Calculated properties

[transition-state theory on ωB97M-V//r2SCAN+rVV10] non-crystalline SiO2 with 4.1 surface OH groups per square nanometer, reaction [CH3O3S]* + HfCl4 → Cl* + [CH3O3S]HfCl3 at a full inhibitor layer of methanesulfonic acid (bound by MeSO3H + OH* → CH3SO3* + H2O; 3.4 per nm²), less one molecule per cell,, A = 1.45 nm², P = 10 Pa (remark: not checked against measurements; an unconfirmed saddle; one patch of a glass that a learned potential made; the separated products may be too high; the slab has a lower form; with estimated vibrations): log10 of the net rate per site in s⁻¹, ignoring competing reactions (150 °C) = -0.6, log10 of the net rate per site in s⁻¹, ignoring competing reactions (250 °C) = 1.8, log10 of the net rate per site in s⁻¹, ignoring competing reactions (350 °C) = 1.5